La2Ir4GaSi3 in No. 115, neutral antisite gallium on the silicon sublattice (5-fold site), pure-element reservoirs, 30-atom supercell / r2SCAN / formation energy: 0.80 eV
La2AgAu in No. 31 / r2SCAN / mean distance from Ag to its 9 nearest neighbours: 3.182 Å
TaP in I41md, S substituting for P, 1 in 18 / r²SCAN+rVV10 (remark: doubtful: it includes the strain energy of another functional's geometry) / substitution energy: -0.21 eV
MgNi2Al in Fm-3m, (110) surface, 8.3 Å film / HISS / work function: 4.40 eV
Y2TiPt3Al4 in No. 115, neutral antisite titanium on the aluminum sublattice (site 1 of 3), pure-element reservoirs, 30-atom supercell / r2SCAN / formation energy: 0.66 eV
BaCaAs2 in P-6m2 / LDA / computed band gap: 0.00 eV
ZrWCoSi2 in No. 119, neutral missing silicon atom, supercell of 25 atoms / PBEsol / density of states within about 0.4 eV of the Fermi level: 0.830 states/eV per atom / net spin moment of the cell: 0.000 μB / largest spin moment on one atom: 0.000 μB
RhCo (110) in No. 99, 5.5 Å thick layer / r2SCAN / density of states within about 0.2 eV of the Fermi level: 1.154 states/eV per atom / spin polarisation near the Fermi level: -41.26 % / largest spin moment on one atom: 2.181 μB
BaPdP (11-20) in No. 187, 4.2 Å thick layer / optPBE-vdW / work function: 2.96 eV
zinc-blende CdSe in No. 216, ruthenium at the cadmium position, 1 of 16 replaced / r²SCAN+D3(BJ)-ATM (remark: doubtful: it includes the strain energy of another functional's geometry) / substitution energy: 3.27 eV
CaBi2TiO6 in No. 146, hafnium at the bismuth position (3-fold site), 1 of 6 replaced / PBEsol / computed widest gap near the Fermi level: 1.907 eV / computed gap between filled and empty levels: 0.531 eV
ordered In0.125Al0.875P0.75As0.25 in No. 8, neutral antisite arsenic on the aluminum sublattice (site 4 of 7), pure-element reservoirs, 32-atom supercell / HSE06 / formation energy: 3.08 eV